Calculated properties

Q: What does DFT (PBEsol) give for Sr4Pt6O19 [I23]?
A: The formation energy is -1.28 eV/atom.

Task: estimate the DFT (r2SCAN) result for Y2Co2Al [No. 71].
Answer: theoretical band gap 0.00 eV

Q: What does r2SCAN+rVV10 give for the (010) surface of CdGa4As2Se4 [C222]?
A: The surface energy is 0.60 J/m2.

Task: estimate the DFT (r2SCAN) result for Na2ZnSn5 [C2].
Answer: density 5.16 g/cm³ and cohesive energy 2.66 eV/atom

Q: What does DFT (r2SCAN) give for the (100) face of RhAsTe [No. 198]?
A: The surface energy is 0.92 J/m2.

Task: estimate the DFT (r2SCAN) result for CdZn2TeBr4 [No. 119].
Answer: magnetic moment 0.00 μB/atom

Q: What does r2SCAN+rVV10 give for NaMoO2(BrO4) [No. 18]?
A: The density is 4.10 g/cm³, the energy above competing phases is 196 meV/atom and the cohesive energy is 4.04 eV/atom.

Q: What does DFT (r2SCAN) give for NaCuAl2Te4 [No. 31]?
A: The electronic permittivity by r2SCAN is 6.66.